## ordered Si0.125Ge0.875 (#115)
HSE06 results
calculated band gap: 0.82 eV